Na(110) deposited on Sn(101), fit 4 / r2SCAN+rVV10 / work per unit area to separate the interface into two free surfaces 1.05 J/m2 / minimum atom–atom distance between film and substrate 3.07 Å / contact potential Vc -1.15 eV